Simulation summary

* PtNi₃O₆ (platinum nickel oxide) in No. 146, +3% biaxial strain in (0001), no Poisson relaxation: r2SCAN mean distance to the nearest neighbour 1.962 Å, shortest distance from O to its first shell of neighbours 1.932 Å, longest distance from O to its first shell of neighbours 2.217 Å
* PtTe in R-3m, +2.4% uniaxial strain along [1-100], other dimensions held: r²SCAN+D3(BJ) mean distance to the nearest neighbour 2.610 Å, shortest distance from Pt to its first shell of neighbours 2.610 Å, longest distance from Pt to its first shell of neighbours 2.745 Å
* Be₃CdTe₄ (beryllium cadmium telluride) in No. 215, constrained to the Be₃ZnTe₄ lattice: HSE06 mean distance to the nearest neighbour 2.469 Å, mean distance from the Cd site to its 4 nearest neighbours 2.688 Å
* V-Pd compound V₅Pd in No. 65, constrained to the Nb₅Pd lattice: r2SCAN (remark: doubtful) mean distance to the nearest neighbour 2.747 Å, mean distance from the V site to its first shell of neighbours 2.993 Å
* Sn₂S₂SeTe in No. 156, constrained to the Ti₂S₂SeTe lattice: r²SCAN+rVV10 mean distance to the nearest neighbour 2.629 Å, mean distance from the Sn site to its 6 nearest neighbours 2.657 Å
* V-Zn compound VZn₂ in No. 191, constrained to the VCu₂ lattice: r2SCAN mean distance to the nearest neighbour 2.397 Å, mean distance from the Zn site to its 11 nearest neighbours 2.551 Å
* ilmenite-type calcium metastannate, +2% biaxial strain in (0001), no Poisson relaxation: r2SCAN mean distance to the nearest neighbour 2.131 Å, shortest distance from O to its first shell of neighbours 2.081 Å, longest distance from O to its first shell of neighbours 2.494 Å
* CrTiCoSi (chromium titanium cobalt silicide) in No. 216, constrained to the CrMnCoSi lattice: PBEsol mean distance to the nearest neighbour 2.422 Å, mean distance from the Ti site to its 8 nearest neighbours 2.422 Å